Calculated properties

## orthorhombic Hf0.5Zr0.5O2 slab between the (111) surfaces of two TiN electrodes, with a further 5.6 O atoms per square nanometre, O atom (bonded to 1 Al at 1.78 Å, 1 Hf at 2.10 Å and 1 Zr at 2.22 Å; bonded to the added Al; 3.7 Å into the orthorhombic Hf0.5Zr0.5O2 from the electrode's outer plane that the polarization points away from) at Al on Zr's site (3.1 Å into the orthorhombic Hf0.5Zr0.5O2 from the electrode's outer plane that the polarization points away from) in a stack
r²SCAN ΔSCF results
remark: atoms' shifts narrowly missed their lab check; one small model of the interface; the oxide has a head-to-head domain wall
core-level O 1s binding-energy shift (relative to the same atom without the defect): 0.00 eV

## Ru(10-10) with its terrace covered by 1.1 F per nm², etch step *RuO + *F → RuOF(g) (the Ru is an adatom, and takes F from the terrace), 0.92 nm² supercell
r²SCAN+rVV10 results
remark: r2SCAN+rVV10's magnetism here may be an artefact
Ru-F distance at the transition state (a bond that the reaction forms): 2.52 Å
Ru-F distance at the transition state (a bond that the reaction breaks): 3.93 Å
lower bound on the transition state's imaginary frequency: 55 cm-1

## polar tetragonal (P4mm) KNbO3(001) slab between the (001) faces of two short-circuited vanadium electrodes, 16 cation planes thick, ending in NbO2 below and KO above, bcc V strained to fit the film, abrupt single-domain model, polarized away from the top interface, at the interface that the polarization points toward
r²SCAN+rVV10 results
remark: not checked against measurements; the electrode is strained by up to 5.8%
areal density of contacts from the film's O to the electrode's V: 12.7 per nm²
shortest length of contacts from the film's O to the electrode's V: 1.96 Å
mean length of contacts from the film's O to the electrode's V: 1.96 Å
areal density of contacts from the film's Nb to the electrode's V: 31.7 per nm²
shortest length of contacts from the film's Nb to the electrode's V: 2.76 Å
mean length of contacts from the film's Nb to the electrode's V: 2.89 Å

## cubic Y2O3 [Ia-3], interstitial Mn
r²SCAN with HSE06 band edges results
remark: a lower state may be missing; an unsure finite-size correction
zero phonon line (electron capture at charge +3): 3.74 eV
relaxation energy (electron capture at charge +3): 1.82 eV
emission width at 300 K (electron capture at charge +3): 0.84 eV

## HfSiO4 [I41/amd], Al on Si's site next to interstitial H, in its lowest form at each charge
HSEsol results
remark: the supercell may bias an open shell's anisotropy; not checked against measurements
lowest principal value of the elastic dipole (positive if it expands the crystal) (charge +1, Fermi level at the valence band top): 6.3 eV
middle principal value of the elastic dipole (positive if it expands the crystal) (charge +1, Fermi level at the valence band top): 7.4 eV
highest principal value of the elastic dipole (positive if it expands the crystal) (charge +1, Fermi level at the valence band top): 14.2 eV

## In-Ga-Zn oxide (amorphous, 3:1:2 metal atomic ratio), Zn atom (bonded to 4 O; 2.83 Å from the defect) at an O vacancy with one H 3.6 Å away (charge -1; as H on metal; the missing O was bonded to 3 In and 1 Ga; the metals nearest to the vacant site are Zn at 1.5 Å, Ga at 1.6 Å, In at 2.5 Å, Zn at 2.8 Å and Zn at 3.5 Å)
HSE06 on r²SCAN geometries results
remark: such values missed their lab check; a learned potential made the glass; it may ionize in a larger cell; metals trap two of the electrons, and in HSE06 such forms are almost never as stable as charge +1
quadrupole coupling C_Q of ⁶⁷Zn: 14.5 MHz

## a-GaZnO (Ga:Zn = 2:1), O atom (bonded to 2 Ga and 1 Zn; 2.66 Å from the defect) at an O vacancy holding one H (charge +1; as H on metal; the missing O was bonded to 2 Ga and 2 Zn; nearest metals Ga at 2.2 Å, Zn at 2.4 Å, Ga at 2.4 Å, Zn at 2.6 Å and Ga at 3.5 Å)
DFT-r2SCAN results
remark: not checked against measurements; a learned potential made the glass; without the cell's charged background, about 0.2 eV higher per unit of positive charge; with the core hole its sign may differ
initial-state O 1s binding-energy shift (relative to its element's mean in the defect-free film): 0.54 eV
initial-state O 1s binding-energy shift (relative to the same atom without the defect): 0.29 eV

## anatase (titanium(IV) oxide), point defect Bi(Ti), charge 0, spin 1/2, about D2d symmetry, nucleus: Ti with 6 O at 1.93 to 1.97 Å, 3.17 Å from the atom with the most spin, mean of 4 alike
DFT-HSE06 results
remark: this charge is never the stable one
isotropic ⁴⁷Ti hyperfine coupling a: 2.28 MHz
axial ⁴⁷Ti hyperfine coupling b (A∥ = a + 2b): 0.32 MHz
quadrupole coupling eQVzz/h of ⁴⁷Ti: 15.4 MHz
field-gradient asymmetry η: 0.60
net spin on the atom (in its Voronoi cell): 0.012 electrons
net p spin on the atom (in its PAW sphere): -0.001 electrons

## perovskite-phase BaZrO3 with 2 aluminum substituted for zirconium and 1 oxygen vacancy for every 8 formula units, minimum-energy configuration among those tried, full stress relaxation, space group 38, pseudocubic axes a ≤ b ≤ c
PBEsol on r²SCAN+rVV10 geometries results
remark: this method missed its lab check; its symmetry isn't settled
optical permittivity along a: 4.72
optical permittivity along b: 4.72
optical permittivity along c: 4.74

## Al2O3 on As-terminated In0.5Ga0.5As(001), Al atom (bonded to 5 O at 1.78 to 1.98 Å; bonded to the added O; 1.6 Å into the amorphous Al2O3 from the interface) at an As dangling bond (backed by one Al, one Ga and one In) with added OH (charge 0; 0.6 Å into the In0.5Ga0.5As from the interface) in a stack
HSE06 ΔSCF results
remark: atoms' shifts narrowly missed their lab check; one small model of the interface; the alloy is an ordered stand-in; the frozen core made Al's shifts 12% off in test molecules
core-level Al 2p binding-energy shift (relative to the same atom without the defect): 0.39 eV

## reaction IrF* → Ir* + F* on Si-terminated IrSi(011) (axes b < a < c) precovered with 5.1 F per nm², supercell area of 1.57 nm²
RPBE//rev-vdW-DF2 results
remark: the surface itself rearranges; the layer rearranges into a higher form than its reference, and a lower one may exist; an adsorbed state may be short-lived
reverse activation barrier from the separately adsorbed products: 0.37 eV

## the gas-phase abstraction Sn(CH3)4 + Cl → Sn(CH2)(CH3)3 + HCl
CCSD(T)//ωB97X-D3(BJ) results
remark: the same calculation in ωB97M-V missed its lab check on activation energies; the saddle lies below the separated products; its basis overbinds saddles with such heavy atoms, so the barrier is probably too low
activation enthalpy at 298 K (from separated reactants, doublet path): -10.5 kJ/mol